First-principles data

tetragonal In1 Rh2 V2 Zn1 in P4mm, no. 99 / r²SCAN+D3(BJ)-ATM / energy of mixing from VRhZn and VRhIn in the P4/nmm structure 52.58 meV/atom
V4Rh4ZnIn3 in I4mm / PBEsol (remark: doubtful: the cell and its end members may not have kept one structure) / energy of mixing from VRhZn and VRhIn in the P4/nmm structure 15.33 meV/atom
tetragonal In1 Rh4 V4 Zn3 in I4mm, no. 107 / PET-MAD-S 1.6 (machine-learned potential) (remark: doubtful: the cell and its end members may not have kept one structure) / energy of mixing from VRhZn and VRhIn in the P4/nmm structure 15.37 meV/atom